DFT results

Formula	Theory	Interface energy per unit area [J/m^2]
LaZn<sub>5</sub> on top of Ge(001)	r²SCAN	0.40